When a 2D sheet of monoclinic TaWS3Se (C2/m) (1L) is calculated with PBE+D3(BJ), the mean distance to the closest neighbouring atom is 2.449 Å, the vertical height h between the lowest and highest atoms is 3.290 Å, the lattice parameter along the a axis is 3.276 Å and the cell length b is 5.679 Å.
When a (11-20) slab of rhombohedral lead zinc sulfide PbZnS2 (R3m) (5.8 Å thick film) is calculated with r2SCAN, the mean distance to the closest neighbouring atom is 2.396 Å, the slab thickness between the outermost nuclei is 4.259 Å and the min. internuclear distance is 2.247 Å.
When a 2D sheet of rhombohedral GeBi2Te4 (R3m) (1L) is calculated with rVV10, the mean distance to the closest neighbouring atom is 3.071 Å, the vertical height h between the lowest and highest atoms is 11.54 Å and the lattice parameter along the a axis is 4.381 Å.
We ran PBEsol on the (10-10) surface of Mo3CP2 (R32) (6.2 Å film) and found that its mean distance to the closest neighbouring atom is 2.205 Å, its slab thickness between the outermost nuclei is 5.234 Å and its min. internuclear distance is 1.977 Å.
We ran PBEsol on a (11-20) slab of trigonal PbSnSSe (P3m1) (8.2 Å thick film) and found that its mean distance to the closest neighbouring atom is 2.716 Å, its slab thickness between the outermost nuclei is 6.089 Å and its min. internuclear distance is 2.703 Å.
When a (0 1 0) slab of monoclinic indium aluminum oxide InAlO3 (Cc) (12.3 Å thick film) is calculated with PBE, the mean distance to the closest neighbouring atom is 1.818 Å, the slab thickness between the outermost nuclei is 11.31 Å and the min. internuclear distance is 1.704 Å.
We ran r²SCAN+D3(BJ) on a 2D sheet of trigonal ordered PtSe0.25S1.75 (P3m1) (1L) and found that its mean distance to the closest neighbouring atom is 2.393 Å, its vertical height h between the lowest and highest atoms is 2.678 Å and its lattice parameter along the a axis is 7.088 Å.
We ran r2SCAN on a (11-20) slab of rhombohedral KO3Br (R3m) (11.8 Å thick film) and found that its mean distance to the closest neighbouring atom is 1.882 Å, its slab thickness between the outermost nuclei is 10.79 Å and its min. internuclear distance is 1.657 Å.
We ran PBE on a (1 0 0) slab of orthorhombic Au3Bi intermetallic (Pmmn) (7.0 Å thick film) and found that its mean distance to the closest neighbouring atom is 2.832 Å, its slab thickness between the outermost nuclei is 5.121 Å and its min. internuclear distance is 2.748 Å.
We ran PBE on a (0 0 1) slab of monoclinic Ni3Al4 intermetallic (C2/m) (13.7 Å thick film) and found that its mean distance to the closest neighbouring atom is 2.403 Å, its slab thickness between the outermost nuclei is 12.08 Å and its min. internuclear distance is 2.354 Å.
When a (11-20) slab of rhombohedral LaY intermetallic (R3m) (3.7 Å thick film) is calculated with PBE, the mean distance to the closest neighbouring atom is 3.436 Å, the slab thickness between the outermost nuclei is 2.232 Å and the min. internuclear distance is 3.355 Å.
We ran PBEsol on a film with its surfaces parallel to the (010) planes of Fe2Co intermetallic (film thickness ~8 Å, {110}-oriented with respect to the parent cubic axes, Mn in place of the outermost Fe) and found that its mean distance to the closest neighbouring atom is 2.374 Å, its vertical height h between the lowest and highest atoms is 6.042 Å and its shortest interatomic distance between a substituted site and the remainder of the film is 2.381 Å.